First-principles data

Within DFT-LDA, layered hexagonal (held flat) AlN with Mg on 16.7% of the cation sites and Ta on 8.33% of the cation sites (clamped to the wurtzite phase's (0001) plane at +3% biaxial strain, one quasi-random Al36Mg8Ta4N48 cell) (remark: not checked against measurements) is found to have a relative energy with respect to the wurtzite film of 87.5 meV per formula unit.
layered hexagonal (held flat) ZnO with Mg on 16.7% of the cation sites (clamped to the wurtzite phase's (0001) plane at -2% biaxial strain, one quasi-random Zn40Mg8O48 cell) was studied in DFT (r2SCAN) (remark: not checked against measurements), where its relative energy with respect to the wurtzite film equals 333.9 meV per formula unit.
Within DFT (PBEsol), layered hexagonal phase of AlN with a gadolinium cation fraction of 16.7%, constrained to stay flat (Al40Gd8N48 SQS supercell, one configuration, coherent with wurtzite (0001) at +2% biaxial strain) (remark: not checked against measurements) is found to have a relative energy with respect to the wurtzite film of 268.1 meV per formula unit.
Within r²SCAN+rVV10, layered hexagonal phase of Al0.67Sc0.33N with a boron cation fraction of 16.7%, constrained to stay flat (Al24Sc16B8N48 SQS supercell, one configuration, coherent with wurtzite (0001) at -2% biaxial strain) (remark: not checked against measurements) is found to have a relative energy with respect to the wurtzite film of 236.1 meV per formula unit.
layered hexagonal (held flat) GaN with Sc on 33.3% of the cation sites (clamped to the wurtzite phase's (0001) plane at -1% biaxial strain, one quasi-random Ga32Sc16N48 cell) was studied in r²SCAN+rVV10 (remark: not checked against measurements), where its relative energy with respect to the wurtzite film equals 380.8 meV per formula unit.
Within DFT (r2SCAN), layered hexagonal (held flat) AlN with Sc on 16.7% of the cation sites (clamped to the wurtzite phase's (0001) plane at +2% biaxial strain, one quasi-random Al40Sc8N48 cell) (remark: not checked against measurements) is found to have a relative energy with respect to the wurtzite film of 203.3 meV per formula unit.
Within DFT (r2SCAN), layered hexagonal phase of GaN with a scandium cation fraction of 25%, constrained to stay flat (Ga36Sc12N48 SQS supercell, one configuration, coherent with wurtzite (0001) at +3% biaxial strain) (remark: not checked against measurements) is found to have a relative energy with respect to the wurtzite film of 245.4 meV per formula unit.
layered hexagonal phase of Al0.75Sc0.25N with a lanthanum cation fraction of 8.33%, constrained to stay flat (Al32Sc12La4N48 SQS supercell, one configuration, coherent with wurtzite (0001) at +1% biaxial strain) was studied in DFT (PBEsol) (remark: not checked against measurements), where its relative energy with respect to the wurtzite film equals 236.3 meV per formula unit.
Within DFT-LDA, layered hexagonal phase of Al0.67Sc0.33N with a gallium cation fraction of 16.7%, constrained to stay flat (Al24Sc16Ga8N48 SQS supercell, one configuration, coherent with wurtzite (0001) at 0% biaxial strain) (remark: not checked against measurements) is found to have a relative energy with respect to the wurtzite film of 226.5 meV per formula unit.
layered hexagonal phase of GaN with a lutetium cation fraction of 16.7%, constrained to stay flat (Ga40Lu8N48 SQS supercell, one configuration, coherent with wurtzite (0001) at -2% biaxial strain) was studied in DFT (r2SCAN) (remark: not checked against measurements), where its relative energy with respect to the wurtzite film equals 528.5 meV per formula unit.
layered hexagonal phase of Al0.75Sc0.25N with a gallium cation fraction of 16.7%, constrained to stay flat (Al28Sc12Ga8N48 SQS supercell, one configuration, coherent with wurtzite (0001) at 0% biaxial strain) was studied in DFT (r2SCAN) (remark: not checked against measurements), where its relative energy with respect to the wurtzite film equals 339.0 meV per formula unit.
layered hexagonal phase of AlN with an indium cation fraction of 16.7%, constrained to stay flat (Al40In8N48 SQS supercell, one configuration, coherent with wurtzite (0001) at -3% biaxial strain) was studied in DFT (PBEsol) (remark: not checked against measurements), where its relative energy with respect to the wurtzite film equals 689.8 meV per formula unit.
layered hexagonal phase of AlN with a gadolinium cation fraction of 33.3%, constrained to stay flat (Al32Gd16N48 SQS supercell, one configuration, coherent with wurtzite (0001) at -2% biaxial strain) was studied in r²SCAN+rVV10 (remark: not checked against measurements), where its relative energy with respect to the wurtzite film equals 473.5 meV per formula unit.
layered hexagonal phase of GaN with a lanthanum cation fraction of 8.33%, constrained to stay flat (Ga44La4N48 SQS supercell, one configuration, coherent with wurtzite (0001) at +1% biaxial strain) was studied in DFT-LDA (remark: not checked against measurements), where its relative energy with respect to the wurtzite film equals 467.5 meV per formula unit.
Within HSE06 on r²SCAN+rVV10 geometries, layered hexagonal phase of GaN with a scandium cation fraction of 8.33%, constrained to stay flat (Ga44Sc4N48 SQS supercell, one configuration, coherent with wurtzite (0001) at -1% biaxial strain) (remark: not checked against measurements) is found to have a relative energy with respect to the wurtzite film of 565.8 meV per formula unit.
the layered hexagonal polymorph of ZnO with its layers kept planar (in-plane cell vectors of the wurtzite phase's (0001) plane scaled by 0% biaxial strain) was studied in DFT (r2SCAN) (remark: not checked against measurements), where its relative energy with respect to the wurtzite film equals 249.1 meV per formula unit.
layered hexagonal phase of ZnO with a magnesium cation fraction of 66.7%, constrained to stay flat (Mg32Zn16O48 SQS supercell, one configuration, coherent with wurtzite (0001) at 0% biaxial strain) was studied in r²SCAN+rVV10 (remark: not checked against measurements), where its relative energy with respect to the wurtzite film equals 134.8 meV per formula unit.
layered hexagonal phase of Al0.75Sc0.25N with a gallium cation fraction of 8.33%, constrained to stay flat (Al32Sc12Ga4N48 SQS supercell, one configuration, coherent with wurtzite (0001) at +2% biaxial strain) was studied in DFT (r2SCAN) (remark: not checked against measurements), where its relative energy with respect to the wurtzite film equals 190.5 meV per formula unit.
Within DFT (PBEsol), layered hexagonal phase of Al0.75Sc0.25N with an yttrium cation fraction of 16.7%, constrained to stay flat (Al28Sc12Y8N48 SQS supercell, one configuration, coherent with wurtzite (0001) at +2% biaxial strain) (remark: not checked against measurements) is found to have a relative energy with respect to the wurtzite film of 100.6 meV per formula unit.
Within DFT (PBEsol), layered hexagonal (held flat) Al0.75Sc0.25N with Y on 8.33% of the cation sites (clamped to the wurtzite phase's (0001) plane at +1% biaxial strain, one quasi-random Al32Sc12Y4N48 cell) (remark: not checked against measurements) is found to have a relative energy with respect to the wurtzite film of 171.7 meV per formula unit.
Within DFT-LDA, layered hexagonal phase of AlN with a scandium cation fraction of 25%, constrained to stay flat (Al36Sc12N48 SQS supercell, one configuration, coherent with wurtzite (0001) at +1% biaxial strain) (remark: not checked against measurements) is found to have a relative energy with respect to the wurtzite film of 170.3 meV per formula unit.
Within DFT-LDA, layered hexagonal phase of ZnO with a magnesium cation fraction of 50%, constrained to stay flat (Zn24Mg24O48 SQS supercell, one configuration, coherent with wurtzite (0001) at 0% biaxial strain) (remark: not checked against measurements) is found to have a relative energy with respect to the wurtzite film of 177.2 meV per formula unit.
layered hexagonal phase of GaN with a scandium cation fraction of 16.7%, constrained to stay flat (Ga40Sc8N48 SQS supercell, one configuration, coherent with wurtzite (0001) at +1% biaxial strain) was studied in DFT (r2SCAN) (remark: not checked against measurements), where its relative energy with respect to the wurtzite film equals 396.3 meV per formula unit.
layered hexagonal (held flat) AlN with Sc on 41.7% of the cation sites (clamped to the wurtzite phase's (0001) plane at +1% biaxial strain, one quasi-random Al28Sc20N48 cell) was studied in DFT (r2SCAN) (remark: not checked against measurements), where its relative energy with respect to the wurtzite film equals 130.3 meV per formula unit.